Calculated properties

a-HfO2 (6.7 OH/nm²), Cl atom (in Cl4Ta; bonded to Ta; one of 2 alike) of the adsorbed product of the step O-H* + TaCl5 → O-TaCl4* + HCl, coverage 0.84 per nm² / r2SCAN+rVV10 (remark: one small patch, and a learned potential made the glass; the product may have lower forms) / Cl–Ta bond length: 2.29 Å / z − z(top heavy atom of the adsorbate-free surface): 2.5 Å